- amorphous InGaZnO4 surface carrying 6.9 × 10¹⁴ OH/cm², band of the bend of OH bonded to Ga and In (the lower in wavenumber of 2 such; one mode per cell) at the reacting site before the step O-H* + Si2Cl6 → O-Si(SiCl3)Cl2* + HCl (SiCl3 = trichlorosilyl), 1.2 nm² cell: rev-vdW-DF2 (remark: such values missed their lab check in r2SCAN+rVV10; one small patch, and a learned potential made the glass; less sure, as it couples to atoms that were held) harm. freq. 393 cm⁻¹
- β-Si3N4(0001) surface terminated with 6.0 NH2 and 6.0 NH per nm², band of the Ru-C stretch of CH bonded to two C and Ru (2 modes per cell) at the reacting site after the step N-H* + RuCp2 → N-Ru(C5H5)* + CpH, 1.5 nm² cell: HSE06-D3(BJ) (remark: such values missed their lab check in r2SCAN+rVV10; the product may have lower forms; less sure, as it couples to atoms that were held) intensity-weighted average harmonic wavenumber 456 cm⁻¹
- hexagonal lanthanum oxide (No. 164), Si incorporated on the La sublattice next to Hf incorporated on the La sublattice (SiLa–HfLa), charge +2, at a 4-fold site of O, C1 but nearly Cs symmetry, further mode above the host's phonon bands: the only one, largest on an O with 1 Hf, 3 La and 4 O as neighbours: DFT-r2SCAN harm. freq. 598 cm⁻¹
- α-cristobalite SiO2(101) with a single-silanol density of 4.9 nm⁻², band of the O-H stretch of hydrogen-bonded OH bonded to Hf and Si (one mode per cell) at the reacting site before the step O-HfI3* + H2O → O-HfI2(OH)* + HI (earlier: HfI4 binds at O-H and loses I as HI), 1.6 nm² cell: r²SCAN+rVV10 (remark: such values missed their lab check in r2SCAN+rVV10) harm. freq. 3491 cm⁻¹, ν̃_harm with H replaced by ²H 2543 cm⁻¹
- uncovered (0001) face of ruthenium, band of the rock of CH3 bonded to N (mixed with the antisymmetric N-C stretch of CH3 bonded to N; the 3rd highest in wavenumber of 3 such; 6 modes per cell) at the reacting site after the step Ti(NMe2)4 → Ti(NMe2)3* + NMe2*, 1.0 nm² cell: r²SCAN+rVV10 (remark: such values missed their lab check in r2SCAN+rVV10; the product may have lower forms) intensity-weighted average harmonic wavenumber 1069 cm⁻¹, ν̃_harm with H replaced by ²H 822 cm⁻¹
- zinc blende indium phosphide (No. 216), native P interstitial (P_i), charge 0, Cs symmetry, further mode above the host's phonon bands: the 2nd highest of 3, largest on a P with 1 P and 3 In as neighbours: DFT-r2SCAN harm. freq. 352 cm⁻¹
- OH-terminated α-Al2O3(0001) with 15.3 bridging OH nm⁻², band of the Al-O stretch of O bonded to two Al and Ru (mixed with the bend of CH bonded to two C and Ru; one mode per cell) at the reacting site after the step O-H* + Ru(EtCp)2 → O-Ru(EtCp)* + EtCpH, 1.4 nm² cell: DFT-PBEsol (remark: such values missed their lab check in r2SCAN+rVV10; the product may have lower forms) harm. freq. 748 cm⁻¹
- germanium-I, Li interstitial next to a Si substitutional (Li_i–Si_Ge), at the measured lattice, charge +1, C2v symmetry, local vibrational mode: the highest of 6, shared by the defect's Si and Li: DFT-HSE06 harmonic mode frequency ω (64-site supercell, Brillouin zone sampled at one point) 410 cm⁻¹
- uncovered (111) face of rhodium, gain peak (mostly the C-H stretch of CH3 bonded to N; the lower in wavenumber of 2 such) in the infrared difference spectrum (after less before, reacting groups only, field normal to the surface, 20 cm-1 line width) of the step SiMe3(NMe2) → SiMe3* + NMe2*, 1.0 nm² cell: r²SCAN+rVV10 (remark: such values missed their lab check in r2SCAN+rVV10; the product may have lower forms) harm. freq. 2831 cm⁻¹
- bare W(110), band of the antisymmetric W-O stretch of O bonded to three W (2 modes per cell) at the reacting site after the step MoO2Cl2 → MoOCl2* + O*, 1.1 nm² cell: r²SCAN+rVV10 (remark: such values missed their lab check in r2SCAN+rVV10; the product may have lower forms) intensity-weighted average harmonic wavenumber 383 cm⁻¹
- uncovered (111) face of iridium, band of the C-C stretch of CH3 bonded to C (mixed with the bend of CH bonded to two C and Ru; one mode per cell) at the reacting site after the step Ru(EtCp)2 → C14H17Ru* + H* (Ru(EtCp)2 dissociates at a C-H bond of an ethyl's CH3), 1.0 nm² cell: r²SCAN+rVV10 (remark: such values missed their lab check in r2SCAN+rVV10; the product may have lower forms) harm. freq. 983 cm⁻¹, ν̃_harm with H replaced by ²H 782 cm⁻¹
- Si(111), with one OH on each top Si atom, band of the O-H stretch of OH bonded to Si (8 modes per cell) at the reacting site before the step O-H* + HfCl4 → O-HfCl3* + HCl, 1.2 nm² cell: rev-vdW-DF2 (remark: an idealized termination) intensity-weighted average harmonic wavenumber 3632 cm⁻¹
- hydroxylated monoclinic HfO2(-111), with 2.3 terminal OH and 2.3 bridging OH per nm², band of the skeletal bend at C bonded to Mo and O (mixed with the skeletal bend at Mo bonded to five C and O; the 3rd highest in wavenumber of 4 such; one mode per cell) at the reacting site after the step Mo(CO)6 → Mo(CO)5* + CO, 1.3 nm² cell: rev-vdW-DF2 (remark: such values missed their lab check in r2SCAN+rVV10; the product may have lower forms) harm. freq. 382 cm⁻¹
- alpha-gallium nitride, Be interstitial next to Fe incorporated on the Ga sublattice (Be_i–Fe_Ga), charge 0, Cs symmetry, further mode above the host's phonon bands: the highest of 2, largest on an N with 1 Fe and 3 Ga as neighbours: DFT-r2SCAN harm. freq. 869 cm⁻¹
- 4H-silicon carbide, Ti incorporated on the Si sublattice next to Mg incorporated on the Si sublattice (TiSi–MgSi), 4H polytype, charge 0, C1 symmetry, local vibrational mode: the 4th highest of 4, mostly of atoms other than the defect's Mg, in a phonon gap: DFT-r2SCAN (remark: its lab check passed, but had no case like this; the ground state's spin is unsure) harm. freq. 651 cm⁻¹, harmonic vibrational wavenumber after ²⁴Mg → ²⁶Mg substitution of the defect Mg atom 651 cm⁻¹
- uncovered (110) face of molybdenum, band of the rock of CH3 bonded to Si (mixed with the rock of CH3 bonded to Mo and Si; the lower in wavenumber of 2 such; one mode per cell) at the reacting site before the step Cl* + SiMe3* → SiMe3Cl (earlier: SiMe3Cl dissociates at its bond to Cl), 1.1 nm² cell: r²SCAN+rVV10 (remark: such values missed their lab check in r2SCAN+rVV10) harm. freq. 724 cm⁻¹, ν̃_harm with H replaced by ²H 533 cm⁻¹